At the PBE0-D3(BJ) level, the gas-phase reaction BEt3 + H2O → BEt2(OH) + C2H6 shows a molar enthalpy of reaction, Δ_rH_m, at 298 K of -130.4 kJ/mol and a reaction entropy at 298 K and 1 bar of 8 J/(mol K).